First-principles data

| compound | system | method | remark | energy of reaction for ligand uptake [eV] |
|---|---|---|---|---|
| (-111) surface of HfF4 | reaction Hf* + F* + HCl(g) → HfCl* + HF(g) at a top Hf atom (originally bonded to 6 F), 1.78 nm^2 surface supercell | RPBE//r²SCAN+rVV10 | not checked against measurements | 0.30 |
| amorphous ZrF4 | reaction ZrI2* + F* + SiI4(g) → ZrI3* + SiFI3(g) at a top Zr atom (originally bonded to 6 F), 1.39 nm² cell | RPBE//r²SCAN+rVV10 | not checked against measurements; one site of one small amorphous model | 1.68 |
| amorphous form of HfOF2 | reaction Hf* + F* + Ga(NMe2)3(g) → Hf(NMe2)* + GaF(NMe2)2(g) at a top Hf atom (originally bonded to 6 F), 1.39 nm^2 surface supercell | ωB97M-V//r²SCAN+rVV10 | not checked against measurements; one site of one small amorphous model | 0.03 |
| SrF2(111) | reaction Sr(OCH3)* + F* + CH3OH(g) → Sr(OCH3)2* + HF(g) at a top Sr atom (originally bonded to 7 F), 1.29 nm² cell | ωB97M-V//r²SCAN+rVV10 | not checked against measurements | 0.87 |
| (100) surface of β-ZrF4 | reaction Zr(acnac)2* + F* + Hacnac(g) → Zr(acnac)3* + HF(g) (acnac = 4-iminopent-2-en-2-olate) at a top Zr atom (originally bonded to 6 F), 1.54 nm^2 surface supercell | r²SCAN+rVV10 | not checked against measurements; a state may be metastable; crowded by its periodic images | 1.22 |
| 6-coordinate surface site on α-AlF3(01-12) | reaction Al* + CO(g) → Al(CO)* at a top Al atom (originally bonded to 6 F), 1.92 nm^2 surface supercell | HSE06-D3(BJ)//r²SCAN+rVV10 | not checked against measurements; a state may be metastable | -0.28 |
| (110) surface of MgF2 | reaction Mg* + F* + CH3SH(g) → Mg(SCH3)* + HF(g) at a top Mg atom (originally bonded to 5 F), 1.58 nm^2 surface supercell | ωB97M-V//r²SCAN+rVV10 | not checked against measurements | 1.27 |
| chlorinated (-111)-oriented slab of monoclinic HfO2 with 9.2 × 10¹⁴ chlorine atoms per cm² | reaction Hf* + Cl* + Hacnac(g) → Hf(acnac)* + HCl(g) (acnac = 4-iminopent-2-en-2-olate) at a top Hf atom (originally bonded to 4 O and 3 Cl), 1.31 nm^2 surface supercell | r²SCAN+rVV10 | not checked against measurements; includes the strain of a crowded layer; may include a rearrangement of the surface | -1.23 |
| MnCl2(10-14) | reaction Mn* + Cl* + CH3COOH(g) → Mn(CH3COO)* + HCl(g) at a top Mn atom (originally bonded to 5 Cl), 1.58 nm² cell | rev-vdW-DF2//r²SCAN+rVV10 | not checked against measurements | 0.10 |
| (10-10) surface of LaCl3 | reaction LaI* + Cl* + HI(g) → LaI2* + HCl(g) at a top La atom (originally bonded to 8 Cl), 1.96 nm^2 surface supercell | rev-vdW-DF2//r²SCAN+rVV10 | not checked against measurements | 0.00 |
| m-HfO2(-111) fluorinated to 18.3 F per nm² | reaction Hf* + F* + NH3(g) → Hf(NH2)* + HF(g) at a top Hf atom (originally bonded to 6 F; already out on the surface, 6.3 Å from its lattice site), on a reconstructed surface, cell area 1.31 nm² | ωB97M-V//r²SCAN+rVV10 | not checked against measurements; the surface has many rebuilt forms, and lower ones may exist; the surface is metastable, as it has a lower form | 0.84 |
| amorphous SiO2 bearing 1.4 free OH groups per nm² | reaction Si(Me2amd)2* + H(Me2amd)(g) → Si(Me2amd)3* + H* (on O) (Me2amd = N,N'-dimethylacetamidinate) at a top Si atom (originally bonded to 4 O), 1.45 nm^2 surface supercell | HSE06-D3(BJ)//r²SCAN+rVV10 | not checked against measurements; a state may be metastable; another Si also takes a fifth neighbour, which the equation doesn't show; one patch of a glass that a learned potential made; the site is in a strained three-membered ring; the surface is metastable, as it has a lower form | 0.27 |
| GaN(0001) with F at three quarters of a monolayer relative to the top Ga layer | reaction Ga* + F* + HBr(g) → GaBr* + HF(g) at a top Ga atom (originally bonded to 3 N and 3 F), 1.40 nm^2 surface supercell | ωB97M-V//r²SCAN+rVV10 | not checked against measurements; the polar slab has an unscreened field | -0.70 |
| (010) surface of YF3 | reaction YI2* + F* + SiI4(g) → YI3* + SiFI3(g) at a top Y atom (originally bonded to 8 F), 1.66 nm^2 surface supercell | ωB97M-V//r²SCAN+rVV10 | not checked against measurements | -0.40 |
| bare bixbyite Y2O3(111) | reaction YCl3(NH3)* + NH3(g) → YCl3(NH3)2* at a top Y atom (originally bonded to 5 O), 1.94 nm² cell | r²SCAN+rVV10 | not checked against measurements; a state may be metastable | -0.45 |
| fluorinated (0001)-oriented alpha-phase Al2O3, fluorine areal density 10.2×10¹⁴ cm⁻² | reaction Al(THF)* + THF(g) → Al(THF)2* at a top Al atom (originally bonded to 3 F and 3 O), on a reconstructed surface, cell area 1.37 nm² | r²SCAN+rVV10 | not checked against measurements; a state may be metastable; the surface has many rebuilt forms, and lower ones may exist | -0.51 |
| clean hexagonal La2O3(0001) surface | reaction La(CH3COO)2* + CH3COOH(g) → La(CH3COO)3* + H* (on O) at a top La atom (originally bonded to 6 O), 1.20 nm^2 surface supercell | HSE06-D3(BJ)//r²SCAN+rVV10 | not checked against measurements; a state may be metastable | -2.31 |
| LaF3(0001) | reaction La* + PEt3(g) → La(PEt3)* at a top La atom (originally bonded to 9 F), 1.33 nm² cell | ωB97M-V//r²SCAN+rVV10 | not checked against measurements | -1.12 |
| (01-12) surface of InF3 | reaction In(acnac)* + F* + Hacnac(g) → In(acnac)2* + HF(g) (acnac = 4-iminopent-2-en-2-olate) at a top In atom (originally bonded to 6 F), 1.17 nm^2 surface supercell | ωB97M-V//r²SCAN+rVV10 | not checked against measurements; a state may be metastable; crowded by its periodic images | -0.16 |
| fluorinated (110) face of rutile-phase SnO2 carrying 9.3 fluorine atoms per square nanometer | reaction Sn(tfac)3* + F* + Htfac(g) → Sn(tfac)4* + HF(g) (tfac = trifluoroacetylacetonate) at a top Sn atom (originally bonded to 5 O and 1 F), 1.29 nm^2 surface supercell | HSE06-D3(BJ)//r²SCAN+rVV10 | not checked against measurements; a state may be metastable; crowded by its periodic images; sensitive to the slab's thickness; the last uptake includes an O atom's return to its site | 1.20 |
| GaF3(01-12) + 1 GaF3 unit | reaction Ga(C2H5)2* + F* + Zn(C2H5)2(g) → Ga(C2H5)3* + ZnF(C2H5)(g) at the added Ga atom (originally bonded to 6 F), 2.01 nm^2 surface supercell | HSE06-D3(BJ)//r²SCAN+rVV10 | not checked against measurements; a state may be metastable | 0.53 |
| (0001) face of beta-Si3N4 bearing 6.0 fluorine atoms and 6.0 NH per square nanometer | reaction Si* + F* + H2O(g) → Si(OH)* + HF(g) at a top Si atom (originally bonded to 3 N and 1 F), 1.50 nm^2 surface supercell | r²SCAN+rVV10 | not checked against measurements | 0.42 |
| In2O3(111) (bixbyite, Ia-3, fluorinated surface, 3.4 F/nm²) | reaction In(tfac)* + F* + Htfac(g) → In(tfac)2* + HF(g) (tfac = trifluoroacetylacetonate) at a top In atom (originally bonded to 3 O and 3 F), 1.78 nm^2 surface supercell | HSE06-D3(BJ)//r²SCAN+rVV10 | not checked against measurements; a state may be metastable | 0.28 |
| FeF3(01-12) at its fivefold site | reaction Fe(CH3)2* + F* + CH4(g) → Fe(CH3)3* + HF(g) at a top Fe atom (originally bonded to 5 F), 1.33 nm² cell | r²SCAN+rVV10 | not checked against measurements; a state may be metastable; its electronic state is in doubt | 2.11 |